First-principles data

DFT-r2SCAN run on amorphous InGaZnO4 of low density (5.53 g/cm³), 10 non-hydroxyl O atoms (those within 4 Å of the defect) at interstitial H (charge -1; as a hydroxyl; nearest metals Ga at 2.4 Å, Zn at 2.5 Å, In at 3.1 Å, Ga at 3.4 Å and Zn at 3.6 Å) (remark: not checked against measurements; a learned potential made the glass; metals trap two of the electrons, and in HSE06 such forms are almost never as stable as charge +1; includes a lasting rearrangement of the glass; without the cell's charged background, about 0.2 eV higher per unit of positive charge) finished: mean O 1s ΔBE (initial state, same atoms, defective minus defect-free) = 0.07 eV